r²SCAN with half a core hole predicts that an O atom (neighbours Ga at 1.82 Å (which has 4 O), Ga at 1.84 Å (4 O), Zn at 2.05 Å (6 O); 2.88 Å from the defect) at an O vacancy (charge 0; the missing O was bonded to 2 Ga and 1 Zn; nearest metals Ga at 1.1 Å, Zn at 2.1 Å, Ga at 2.8 Å, Ga at 3.0 Å and Ga at 3.2 Å) in amorphous InGaZnO4 (1 eV broadening, energy scale calibrated to ZnO's measured peak) (remark: such values missed their lab check; a learned potential made the glass) has an onset of the O K-edge absorption (where the cross-section reaches 0.25 Mb) of 532.37 eV, a centroid of the O K-edge absorption (over 528 to 548 eV) of 539.20 eV, a peak energy of the O K-edge absorption (1st of 3 peaks) of 533.7 eV, a peak energy of the O K-edge absorption (2nd of 3 peaks) of 536.8 eV and a peak energy of the O K-edge absorption (3rd of 3 peaks) of 541.6 eV. transition-state theory on rev-vdW-DF2//r²SCAN+rVV10 gives tricarbonyl(1,3-cyclohexadiene)ruthenium adsorbed on a full inhibitor layer of trimethoxy(propyl)silane (bound by Si(nPr)(OMe)3 → SiC6H15O3* + ½ H2; 1.9 per nm²) on Ru(0001) (clean surface) (1.57 nm² supercell, gas pressure 10 Pa) (remark: not checked against measurements; it binds more strongly between the inhibitors; with estimated vibrations) a log10 of the equilibrium fractional coverage by the intact molecule, ignoring reactions (250 °C) of -9.4. r²SCAN on r²SCAN+rVV10 geometries predicts that the reaction Mg-O + HF → Mg-F + H-O of one molecule with one Mg-O bond in vitreous MgSiO3 (averaged over 3 representative bonds) (remark: the same calculation in r2SCAN+rVV10 missed its lab check on reaction energies; a learned potential made the glass; the search is unsure in glasses with a metal; many such bonds gave no path; at some sites the attacked bond doesn't fully break) has a reaction energy (from the free gas and the empty glass, negative if favourable) of -0.20 eV. RPBE on rescaled rev-vdW-DF2 geometries gives substitutional Al at the Ni site 3.3 Å below the Ni/Si-terminated NiSi(010) surface (c > a > b cell setting) (remark: the same calculation in rev-vdW-DF2 missed its lab check on pure metals) a substitution energy (Al taken from solid Al, Ni returned to ferromagnetic solid Ni) of 1.83 eV and a segregation energy (from the like site 5.0 Å deep, negative if this site is favored) of -0.06 eV. transition-state theory on r²SCAN on r²SCAN+rVV10 geometries gives one Cl2 molecule in vitreous SiO2 (remark: not checked against measurements; a learned potential made the glass; may hold only below about 10^2 Pa; uncertain by an order of magnitude or more; a real film may be far more permeable) a log10 of the permeability in mol/(m s Pa) (dilute gas, 25 °C, median over 5 cells) of -45.8. PBEsol ΔSCF on r²SCAN+rVV10 geometries predicts that a surface Ga atom (bonded to 3 As, and to Cl of the adsorbate; 0.2 Å below the adsorbate-free surface's top heavy atom) beside reacted SiCl4 (split into Cl3Si (on As) and Cl (on Ga)) on clean GaAs(110) (θ = 0.74 nm⁻²) (remark: its lab check passed, but had no case like this; its calibration, in a metal, may not carry over; other products may be lower) has a core-level Ga 2p3/2 binding energy (from the vacuum level of the adsorbate-free surface, calibrated to one measured line) of 1121.82 eV. DFT-HSE06 predicts that the P_Si defect in hafnium silicate in I4_1/amd (total magnetic moment 1 μB for q = -2 and 0 μB for q = -3) (remark: one charge is never the lowest (negative U); it has rearranged away from the named sites; such values missed their lab check) has a relaxation energy (charge -2, from the geometry of charge -3) of 2.15 eV and a relaxation energy (charge -3, from the geometry of charge -2) of 2.02 eV. r²SCAN+rVV10//rev-vdW-DF2 predicts that *CH2CHC → *CHCHC + *H on t-MoSi2(112) (tetragonal phase, Si-terminated) (remark: not checked against measurements) has a reaction energy (each species adsorbed separately) of 0.17 eV. ωB97X-D3(BJ) gives gaseous InCl3(NH3)⁺ (doublet, cation of: amminetrichloroindium) a highest Hirshfeld spin population on one Cl atom of 0.50 and a Hirshfeld spin population on the ammine ligand of 0.00. PBEsol on rescaled r²SCAN geometries (VASP) gives the As_C substitutional defect at a (0001) double Shockley SF (DSSF) with (6,2) stacking in silicon carbide in P6_3mc (polytype: 4H, Zhdanov order: toward the Si face, charge: +1, reference: same defect at the bulk cubic site on the polar fault's lower-energy side) (remark: not checked against measurements; uncertain by about 0.01 eV from the potential step across the fault) a site energy (0.9 Å from the fault's middle towards the cation face, in cubic stacking) of 0.184 eV, a site energy (1.6 Å from the fault's middle towards the anion face, in cubic stacking) of 0.119 eV and a site energy (4.1 Å from the fault's middle towards the anion face, in cubic stacking) of 0.014 eV. r²SCAN+rVV10 gives ZnEt2 adsorbed on Mo(110), with half a layer of O in threefold hollows (2×1) (molecularly adsorbed at 0.89 per nm²) (remark: at best metastable, as a reacted form is lower in r2SCAN+rVV10) a deformation energy of the surface of 0.33 eV, a deformation energy of the adsorbate of 0.81 eV, an interaction energy of the deformed adsorbate and surface of -2.45 eV and a nonlocal dispersion term of the adsorption energy of -0.65 eV. r²SCAN with HSE06 band edges gives the F_i defect in cubic yttrium oxide (remark: a lower state may be missing; the guest may have taken a host atom's site; the host's gap may be too narrow; the carriers probably lie mostly on the host's atoms) a transition level above valence band (+1/-1) of 1.09 eV and a transition level below conduction band (+1/-1) of 4.56 eV.